Calculated properties

In experiments on HfTiO4 (orthorhombic, Pbcn), the optical gap is 3.42 eV (nanostructure, nanocrystalline sputtered film, allowed indirect transition, optical transmission). When HfTiO4 (#119) is calculated with HSE03, the calculated band gap is 3.42 eV. When a (11-20)-oriented surface of AgTlSe2 (#160) (slab thickness = 8.7 Å) is calculated with PBEsol+D3(BJ) (remark: doubtful: the gap is so narrow that the bands may be crossed or inverted), the calculated smallest direct gap is 0.117 eV. When Ba0.5Sr0.5TiO3 (alloy, Pm-3m) is measured, the optical gap is 3.05 eV (film, spin-coated at 5500 rpm on Si, annealed at 850 C, Tauc plot from reflectance). We ran HSE on BaSrTi2O6 (I4mm) and found that its calculated widest gap near the Fermi level is 3.263 eV and its calculated gap between filled and empty levels is 3.263 eV. When a sheet of r-BN (R3m) (1 layer) is calculated with vdW-DF-C09, the cleavage energy is 0.61 J/m2.